DFT (r2SCAN) run on YNiAl3 (space group Pnma) finished: temperature coefficient of resistivity at 300 K = 0.38 % per K, ρ(77 K) = 2.8 μΩ cm, 8 nm wire resistivity at 300 K along the best of three axes = 21 μΩ cm, electronic mean free path λ at T = 300 K weighted by contribution to the current = 9.4 nm, Drude relaxation time at 300 K = 16 fs, electronic thermal conductivity κe at 300 K estimated using the Wiedemann-Franz law = 32 W/m-K
PBEsol + spin-orbit coupling run on Ag3SnTe4 (space group #121) finished: temperature coefficient of resistivity at 300 K = 0.34 % per K, ρ(77 K) = 14 μΩ cm, 8 nm wire resistivity at 300 K along the best of three axes = 88 μΩ cm, electronic mean free path λ at T = 300 K weighted by contribution to the current = 5.9 nm, Drude relaxation time at 300 K = 12 fs, electronic thermal conductivity κe at 300 K estimated using the Wiedemann-Franz law = 12 W/m-K
DFT (r2SCAN) run on SrZn11 (space group #141) finished: temperature coefficient of resistivity at 300 K = 0.35 % per K, ρ(77 K) = 2.7 μΩ cm, 8 nm wire resistivity at 300 K along the best of three axes = 37 μΩ cm, electronic mean free path λ at T = 300 K weighted by contribution to the current = 17 nm, Drude relaxation time at 300 K = 18 fs, electronic thermal conductivity κe at 300 K estimated using the Wiedemann-Franz law = 47 W/m-K
DFT (r2SCAN) run on Ga2LiPt (space group #225) finished: temperature coefficient of resistivity at 300 K = 0.35 % per K, ρ(77 K) = 2.1 μΩ cm, 8 nm wire resistivity at 300 K along the best of three axes = 24 μΩ cm, electronic mean free path λ at T = 300 K weighted by contribution to the current = 11 nm, Drude relaxation time at 300 K = 8.5 fs, electronic thermal conductivity κe at 300 K estimated using the Wiedemann-Franz law = 68 W/m-K
PBEsol + spin-orbit coupling run on GePt2 (space group #139) finished: temperature coefficient of resistivity at 300 K = 0.35 % per K, ρ(77 K) = 1.5 μΩ cm, 8 nm wire resistivity at 300 K along the best of three axes = 15 μΩ cm, electronic mean free path λ at T = 300 K weighted by contribution to the current = 21 nm, Drude relaxation time at 300 K = 16 fs, electronic thermal conductivity κe at 300 K estimated using the Wiedemann-Franz law = 100 W/m-K
DFT (r2SCAN) run on orthorhombic PdSi finished: temperature coefficient of resistivity at 300 K = 0.37 % per K, ρ(77 K) = 2.4 μΩ cm, 8 nm wire resistivity at 300 K along the best of three axes = 21 μΩ cm, electronic mean free path λ at T = 300 K weighted by contribution to the current = 9.6 nm, Drude relaxation time at 300 K = 11 fs, electronic thermal conductivity κe at 300 K estimated using the Wiedemann-Franz law = 49 W/m-K
DFT (r2SCAN) run on AlIr2Nb (space group #123) finished: temperature coefficient of resistivity at 300 K = 0.36 % per K, ρ(77 K) = 1.5 μΩ cm, 8 nm wire resistivity at 300 K along the best of three axes = 15 μΩ cm, electronic mean free path λ at T = 300 K weighted by contribution to the current = 16 nm, Drude relaxation time at 300 K = 12 fs, electronic thermal conductivity κe at 300 K estimated using the Wiedemann-Franz law = 84 W/m-K
DFT (r2SCAN) run on Os2Si2Th (space group #139) finished: temperature coefficient of resistivity at 300 K = 0.37 % per K, ρ(77 K) = 3.9 μΩ cm, 8 nm wire resistivity at 300 K along the best of three axes = 23 μΩ cm, electronic mean free path λ at T = 300 K weighted by contribution to the current = 7.0 nm, Drude relaxation time at 300 K = 12 fs, electronic thermal conductivity κe at 300 K estimated using the Wiedemann-Franz law = 33 W/m-K